{"compound": "monoclinic Ga₂O₃", "system": "Zr(Ga)–V(O), CN(Ga site) = 6 O at 2.00 Å on average, CN(O site) = 3 Ga at 1.87 Å on average, total moment 1 μ_B in the +2 charge state and 0 μ_B in the +1 charge state, using the metastable structure of the +2 charge state", "method": "r2SCAN", "remark": "one charge is never the lowest (negative U); the pair isn't bound at some charges; the host also self-traps holes; from an extrapolated curve; such barriers missed their lab check, and real ones can be far lower", "classical thermal barrier for hole capture from the 1D configuration-coordinate model, starting charge state +1 [eV]": 0.05, "Marcus barrier for hole capture in charge state +1 [eV]": 0.06}
{"compound": "GaAs", "system": "Te(As)–V(As), spin-polarized, total moment 1 μB at charge state +1 and 0 μB at charge state 0", "method": "DD-r2SCAN", "remark": "one charge is never the lowest (negative U); one vibration describes it poorly; from an extrapolated curve; such barriers missed their lab check, and real ones can be far lower", "classical thermal barrier for hole capture from the 1D configuration-coordinate model, starting charge state 0 [eV]": 0.00, "Marcus barrier for hole capture in charge state 0 [eV]": 0.00}
{"compound": "wurtzite GaN", "space_group": "P63mc", "system": "Cd on Ga's site next to Cd on Ga's site, net spin 1 μB at charge -1 and 0 μB at charge -2", "method": "r2SCAN", "remark": "the pair isn't bound at some charges; such barriers missed their lab check, and real ones can be far lower", "classical electron capture barrier at charge -1 from the configuration coordinate diagram [eV]": 0.74, "ΔE_b for e⁻ capture (Marcus), initial charge state -1 [eV]": 1.02, "classical thermal barrier for hole capture from the 1D configuration-coordinate model, starting charge state -2 [eV]": 0.58, "Marcus barrier for hole capture in charge state -2 [eV]": 0.40}
{"compound": "InGaZnO₄", "space_group": "P2/m", "system": "Si(Ga)–Zn(Ga), cation-ordered cell, M = 1 μB at charge +1, M = 0 μB at charge 0", "method": "HISS", "remark": "the carrier changes its orbital on the way; from an extrapolated curve; such barriers missed their lab check, and real ones can be far lower", "classical thermal barrier for hole capture from the 1D configuration-coordinate model, starting charge state 0 [eV]": 0.02}
{"compound": "alpha-Al2O3", "space_group": "R-3c", "system": "As on Al's site, net spin 0 μB at charge -2 and 1 μB at charge -3", "method": "HISS", "remark": "one charge is never the lowest (negative U); the carrier changes its orbital on the way; such barriers missed their lab check, and real ones can be far lower", "classical electron capture barrier at charge -2 from the configuration coordinate diagram [eV]": 0.15, "ΔE_b for e⁻ capture (Marcus), initial charge state -2 [eV]": 0.14}
{"compound": "monoclinic HfO₂", "space_group": "P2₁/c", "system": "La(Hf)–Cuᵢ, μ_tot(q = 0) = 0 μB, μ_tot(q = -1) = 1 μB, q = 0 in a metastable atomic configuration", "method": "HSE06", "remark": "one charge is never the lowest (negative U); from an extrapolated curve; such barriers missed their lab check, and real ones can be far lower", "classical electron capture barrier at charge 0 from the configuration coordinate diagram [eV]": 0.07, "ΔE_b for e⁻ capture (Marcus), initial charge state 0 [eV]": 0.08}
{"compound": "4H-SiC", "space_group": "P63mc", "system": "C on Si's site next to P on Si's site, on the quasi-cubic site of Si and the quasi-cubic site of Si, net spin 0 μB at charge +1 and 1 μB at charge 0", "method": "HSE06", "remark": "one charge is never the lowest (negative U); from an extrapolated curve; such barriers missed their lab check, and real ones can be far lower", "classical electron capture barrier at charge +1 from the configuration coordinate diagram [eV]": 0.36, "ΔE_b for e⁻ capture (Marcus), initial charge state +1 [eV]": 0.23, "classical thermal barrier for hole capture from the 1D configuration-coordinate model, starting charge state 0 [eV]": 2.35, "Marcus barrier for hole capture in charge state 0 [eV]": 0.71}
{"compound": "monoclinic ZrO₂", "system": "Tc(Zr), μ_tot(q = -3) = 2 μB, μ_tot(q = -4) = 1 μB, q = -4 in a metastable atomic configuration", "method": "HSE06", "remark": "one charge is never the lowest (negative U); the spin is unsure; one charge would lose its carrier to a band; such barriers missed their lab check, and real ones can be far lower", "classical electron capture barrier at charge -3 from the configuration coordinate diagram [eV]": 0.34}